Simulation summary

sapphire (aluminum oxide), substitutional As on the Al site, charge -1, spin 1/2, about C3 symmetry, nucleus: Al with 6 O at 1.89 to 1.95 Å, 3.11 Å from the atom with the most spin by hybrid DFT (HSE06) -> ²⁷Al quadrupolar coupling constant 1.90 MHz, quadrupolar asymmetry parameter ηQ 0.00, integrated spin magnetization in the atom's Voronoi volume -0.001 electrons, Np↑ − Np↓ in the atom's PAW sphere -0.001 electrons, integrated d spin density inside the atomic PAW sphere -0.001 electrons
w-aluminum nitride, H interstitial neighboring a vacant Al site, charge -1, spin 1/2, about Cs symmetry, nucleus: Al with 4 N at 1.87 to 1.93 Å, 1.87 Å from the atom with the most spin, mean of 2 alike by DD-PBE0 on HSE06 geometries -> ²⁷Al quadrupolar coupling constant 6.37 MHz, integrated spin magnetization in the atom's Voronoi volume -0.003 electrons